First-principles data

r²SCAN + SOC predicts that p-type conduction in Ba3P3N7 (P2/c) has a Seebeck coefficient at 600 K (doping 1e+18 per cm³) of 718 μV/K, a Seebeck coefficient at 600 K (doping 1e+19 per cm³) of 520 μV/K, a Seebeck coefficient at 600 K (doping 1e+20 per cm³) of 322 μV/K and a Seebeck coefficient at 600 K (doping 1e+21 per cm³) of 127 μV/K. HSE06 + SOC predicts that p-type conduction in CaSi2B2O8 (P-1) has a Seebeck coefficient at 600 K (doping 1e+18 per cm³) of 714 μV/K, a Seebeck coefficient at 600 K (doping 1e+19 per cm³) of 516 μV/K, a Seebeck coefficient at 600 K (doping 1e+20 per cm³) of 318 μV/K and a Seebeck coefficient at 600 K (doping 1e+21 per cm³) of 126 μV/K. HSE06 + SOC predicts that electrons in the conduction band of Ag3TaS4 (P-43m) has a Seebeck coefficient at 600 K (doping 1e+18 per cm³) of -638 μV/K, a Seebeck coefficient at 600 K (doping 1e+19 per cm³) of -442 μV/K, a Seebeck coefficient at 600 K (doping 1e+20 per cm³) of -262 μV/K and a Seebeck coefficient at 600 K (doping 1e+21 per cm³) of -109 μV/K. HSE06 + SOC predicts that p-type conduction in Ba3AlP3 (Cmce) has a Seebeck coefficient at 600 K (doping 1e+18 per cm³) of 665 μV/K, a Seebeck coefficient at 600 K (doping 1e+19 per cm³) of 467 μV/K, a Seebeck coefficient at 600 K (doping 1e+20 per cm³) of 273 μV/K and a Seebeck coefficient at 600 K (doping 1e+21 per cm³) of 103 μV/K.